DFT results

bixbyite In2O3 (Ia-3, No. 206), substitutional Cd impurity at the In site (Cd_In), charge 0, spin 1/2, on the In site with 6 O at a mean 2.19 Å, about C2 symmetry, nucleus: In with 6 O at 2.17 to 2.19 Å, 2.19 Å from the atom with the most spin, mean of 2 alike | r2SCAN on HSE06 geometries | ¹¹⁵In nuclear quadrupole coupling constant 148 MHz | Voronoi spin population of the atom -0.001 electrons